Crystal	Space group	System	experiment	Theory	Remark	Result
cubic AlCo	Pm$\bar{3}$m	on the lattice of RhAl	-	LDA	doubtful	magnetic moment per atom 0.0 μB/atom
B1 PbSe	-	+1.6% biaxial strain in the (110) plane, other dimensions held	-	LDA	-	strain energy per atom 5.575 meV atom⁻¹; average in-plane stress (σ$_{xx}$ + σ$_{yy}$)/2 (tensile > 0) 2.032 GPa
hexagonal VN	P6$_{3}$/mmc	-	-	PET-OMAD-S (machine-learned potential)	-	total energy with respect to the NaCl-type structure -96.26 meV atom⁻¹
monoclinic Al$_{4}$PAsSb$_{2}$	Cm	+1% biaxial strain in the (100) plane	-	MACE-MPA-0+D3(BJ) (machine-learned potential)	-	lowest zone-center optical phonon frequency (negative if imaginary) 63.83 cm⁻¹
monoclinic Ti$_{4}$GeSi$_{7}$	C2	+3% uniaxial strain along [001], other dimensions held	-	PBEsol	-	average DOS within approximately ±0.4 eV of the Fermi level 0.385 states/eV per atom; strain energy per atom 15.03 meV atom⁻¹; σ$_{uniaxial}$ (tensile > 0) 11.15 GPa
rhombohedral SnCu$_{3}$CdSiO$_{8}$	R3m	-3% biaxial strain in the (0001) plane, other dimensions held	-	PBEsol	-	calculated band-gap energy 0.2 eV
BaAl2Te4	I422	-	-	PBEsol	-	unit-cell parameter a 8.464 Å; c-axis lattice parameter 6.642 Å; mass density 4.898 g/cm^3; mean nearest-neighbour distance 2.767 Å
Li2HgGeO4	C2221	-	-	HSE06@PBE	-	calculated band-gap energy 3.0 eV
tetragonal Hg$_{6}$S$_{5}$Se	P$\bar{4}$m2	-	-	PBEsol	doubtful	C44 22.67 GPa; Poisson's ratio from the Hill-averaged bulk and shear moduli 0.387; longitudinal wave speed c$_{L}$ in a polycrystal 3.179 km/s; polycrystalline transverse sound velocity 1.366 km/s; Debye temperature from elastic constants 155.3 K
rhombohedral RuPbP$_{2}$	R3m	at 6 GPa	-	PBEsol	-	average DOS within approximately ±0.2 eV of the Fermi level 0.595 states/eV per atom; average Fermi velocity 4.648 10⁵ m/s
monoclinic MoWTe$_{4}$	P2$_{1}$/m	-	-	rVV10	-	d$_{min}$(Te–first shell) 2.743 Å; first-shell Te bond distance (max.) 2.883 Å
tetragonal PbGeSeTe	P4/mmm	-	-	r2SCAN	-	calculated band-gap energy 0.0 eV
monoclinic Ge$_{8}$SSe$_{3}$Te$_{4}$	Pm	+1.6% uniaxial strain along [010]	-	rev-vdW-DF2	-	unit-cell parameter a 8.648 Å; length of lattice vector b 4.119 Å; c-axis lattice parameter 11.63 Å; mass density 5.455 g/cm^3; mean nearest-neighbour distance 2.629 Å; d$_{min}$(S–first shell) 2.413 Å
Li2Nb4O11	C2/m	at 3 GPa	-	HSE06	-	calculated band-gap energy 4.1 eV
trigonal GaAl$_{5}$As$_{6}$	P31m	-	-	PET-MAD-S 1.6 (machine-learned potential)	-	bulk modulus K 68 GPa
Ti3NbSi2Ge2	Pmmm	-	-	PET-OMAD-S (machine-learned potential)	-	volume per atom 15 Å³ per atom
rhombohedral InScO$_{3}$	R3c	+1.2% biaxial strain in the (0001) plane	-	PBEsol	-	unit-cell parameter a 5.465 Å; c-axis lattice parameter 14.23 Å; mass density 5.623 g/cm^3; mean nearest-neighbour distance 2.086 Å; d$_{min}$(Sc–first shell) 2.074 Å; first-shell Sc bond distance (max.) 2.193 Å
monoclinic Si$_{3}$Ge$_{3}$N$_{8}$	Pm	-	-	MACE-MPA-0+D3(BJ) (machine-learned potential)	-	volume per atom 11 Å³ per atom
monoclinic SnGe$_{3}$Si$_{2}$N$_{8}$	Pm	+1% biaxial strain in the (001) plane	-	LDA	-	calculated lowest direct bandgap 2.444 eV
In$_{2}$STe$_{2}$	-	2D sheet	-	PBE+D3	doubtful	workfunction 5.7 eV
orthorhombic Al$_{3}$In$_{3}$Sc$_{2}$N$_{8}$	Cmm2	+1.5% shear strain between [100] and [001]	-	HSE06	-	calculated band-gap energy 2.6 eV
tetragonal SnZrBa$_{2}$O$_{6}$	P4/mmm	-2.4% biaxial strain in the (001) plane	-	PBEsol	-	unit-cell parameter a 4.066 Å; c-axis lattice parameter 8.379 Å; mass density 6.961 g/cm^3; mean nearest-neighbour distance 2.210 Å; d$_{min}$(Sn–first shell) 2.033 Å; first-shell Sn bond distance (max.) 2.077 Å
periclase (MgO)	-	-	longitudinal speed of sound 9.709 km/s (rock salt, 293 K, Hill average of single-crystal constants, resonance), transverse speed of sound 6.049 km/s (rock salt, 300 K, Hill average of single-crystal elastic constants, ultrasonic pulse), Debye temperature 950 K (from elastic constants, approximate value)	CHGNet 0.3.0 (machine-learned potential)	-	longitudinal wave speed c$_{L}$ in a polycrystal 8.158 km/s; polycrystalline transverse sound velocity 4.748 km/s; Debye temperature from elastic constants 736.9 K
Al4Te2SeS	P3m1	-0.8% biaxial strain in the (0001) plane	-	PBE+D3(BJ)	-	volume per atom 26 Å³ per atom